Calculated properties

Formula & System & Theory & Remark & Result \\
\hline
Mn at the Σ9 (114)[1-10] symmetric tilt grain boundary in bcc Mo & substituting for Mo, 4.75 solute atoms per nm² & r2SCAN + Landauer transport & this method missed its lab check on pure metals' clean boundaries; what a magnetic solute adds depends strongly on the functional; the functionals differ on the solute's moment; may not be converged & specific resistance added to the clean boundary's 0.006 fΩ m²; specific resistance 0.897 fΩ m²; mean electron reflection probability 52.4 %; Landauer conductance per area 0.5847 ×10¹⁵ S/m² \\
monoclinic HfO$_{2}$ & substitutional La on the Hf site, charge +1, spin 1, about C1 symmetry, nucleus: Hf with 7 O at 2.04 to 2.18 Å, 2.04 Å from the atom with the most spin & HSE06 & a lower, rearranged state exists & net spin on the atom (in its Voronoi cell) -0.024 electrons; net s spin on the atom (in its PAW sphere) -0.001 electrons; net p spin on the atom (in its PAW sphere) -0.001 electrons; net d spin on the atom (in its PAW sphere) -0.025 electrons \\